Simulation summary

compound	case	theory	a_iso(¹¹B) [MHz]	axial part b of the boron-11 hyperfine tensor (where A∥ = a + 2b) [MHz]	nuclear quadrupole coupling constant of ¹¹B [MHz]	spin density integrated over the atom's Voronoi cell [electrons]
cubic BN	C_B-V_N, charge +1, spin 1/2, about C3v symmetry, nucleus: B with 4 N at 1.55 to 1.59 Å, 2.54 Å from the atom with the most spin, mean of 6 alike	DD-PBE0 on HSE06 geometries	1.50	1.07	0.45	0.002